cubic OScY3 (space group Pm-3m) by r2SCAN-L => DOS within ~0.4 eV of E_F 1.240 states/eV per atom
tetragonal CrIr2Zn(110) surface (space group P4/mmm), 9.6 Å thick film by vdW-DF-cx (remark: doubtful: it includes the strain energy of another functional's geometry) => surface energy per unit area 3.19 J/m^2
CdSbSe2I (space group C2/m), (110) surface, 7.9 Å film by rev-vdW-DF2 => ionization potential 6.09 eV
InNTi2, (11-20) surface slab, ≈9-Å-thick layer with the outermost In substituted by Ga, indices in the ordered crystal's lattice basis by r2SCAN meta-GGA => DOS within ~0.2 eV of E_F 0.557 states/eV per atom